First-principles data

Crystal	Symmetry	Theory	Calculated band gap [eV]
La4NiSb2As2	P63/mmc	r2SCAN	0.00
HgFe₂S₄	I4̄2m, #121	r2SCAN	0.64
BeP₂O₄F₄	I4₁22, #98	HSE06	8.25
LaPt2Pb	P63/mmc	r2SCAN	0.00
LaCmO₃	P3m1, #156	HSE06	5.06
KLaHg₂O₄	C2/m, #12	HSE06	4.10
magnesium hexafluorozirconate (MgZrF₆)	Fm3̄m, #225	HSE06	9.15
C14 ZrCr₂	-	PBE	0.00